We ran PBEsol ΔSCF on r2SCAN+rVV10 geometries on an O atom (in C4H12NOSi; bonded to C and Si; accepting an H bond from O) of the adsorbed product of the step O-SiMe2(NMe2)* + N2O → O-SiMe(NMe2)(OMe)* + N2 (earlier: SiMe2(NMe2)2 binds at O-H and loses NMe2 as HNMe2) on hydroxylated α-cristobalite SiO₂(101) (single silanols, 4.9 OH/nm²) (adsorbate coverage of 0.61 per nm²) (remark: not checked against measurements; the product may have lower forms) and found that its O 1s binding energy shift relative to O bonded to N in gas-phase N₂O is -3.39 eV. We ran r2SCAN+rVV10 on Ga adatom on free-standing 1L 1H-MoS₂ with one top-face S atom exchanged for O (adatom arriving from the upper side, at its relaxed position) (remark: this method missed its lab check) and found that its height above the mid-plane of the sheet is 3.00 Å. We ran r2SCAN+rVV10 on a single Mo adatom on Cu(111) with Ta in a quarter of its top layer (remark: the adatom is metastable, as it's lower once it enters or rearranges the surface; the adatom is partly embedded, or the surface buckles under it; functionals disagree on its spin; the added element's arrangement is assumed) and found that its energy change upon incorporation by exchange with a surface atom is -1.901 eV. We ran HSE06 on a Si_Al center in θ-alumina (most favourable atomic arrangement for each defect charge) (remark: not checked against measurements) and found that its defect level E(+1/-1) − Ev, hydrostatic strain with ΔV/V₀ = -1.5% is 6.252 eV, its defect level E(+1/-1) − Ev, hydrostatic strain with ΔV/V₀ = +1.5% is 6.144 eV, its thermodynamic transition level ε(+1/-1) relative to the valence band maximum under -2% biaxial strain in the (001) plane is 6.218 eV, its thermodynamic transition level ε(+1/-1) relative to the valence band maximum under +2% biaxial strain in the (001) plane is 6.167 eV, its (+1/-1) charge transition level above the VBM at -1% strain under uniaxial stress along [100] is 6.224 eV and its (+1/-1) charge transition level above the VBM at +1% strain under uniaxial stress along [100] is 6.171 eV. We ran PBEsol on the Σ25 (710)[001] symmetric tilt grain boundary in rock-salt TiN (remark: not checked against measurements) and found that its grain boundary energy per unit area is 2.111 J/m². When an O vacancy near the interface of amorphous Al2O3 on amorphous SiO2 (0.6 Å into the amorphous Al2O3 from interface 1, total charge 0, reaction: the O vacancy + H2 → 2 H on its cations) is calculated with r2SCAN + harmonic transition-state theory (remark: one path at one site in one model; only H's modes are counted; no tunnelling; not checked against measurements), the hydrogen/deuterium rate ratio of the forward reaction at 125 °C is 2.1, the hydrogen/deuterium rate ratio of the forward reaction at 400 °C is 2.0, the deuterium kinetic isotope effect (kH/kD) for the backward reaction at 125 °C is 2.5 and the deuterium kinetic isotope effect (kH/kD) for the backward reaction at 400 °C is 1.8. We ran PBEsol ΔSCF on r2SCAN geometries on the P_Ge–Fᵢ center in zinc blende SiGe (space group F-43m, #216) (an ordered alloy, charge 0, atom: P with 4 Si at 2.33 to 2.68 Å, part of the defect) (remark: such values missed their lab check, which had only other elements; one k-point can split like atoms by about 0.3 eV) and found that its P 2p core-level binding energy shift relative to substitutional P on the Ge site in charge state +1 is -0.75 eV. When a Si dangling bond (three Si back bonds) near the interface of ZrO₂/SiO₂/Si(001) (depth 0.7 Å in the Si, lower (001) face against SiO₂, interface 4) is calculated with r2SCAN (remark: one site in one model; one charge is only metastable; a lower electronic state wasn't relaxed; the same calculation in HSE06 failed its lab check), the energy of the +1/0 charge transition level above the valence-band maximum of silicon is -0.21 eV.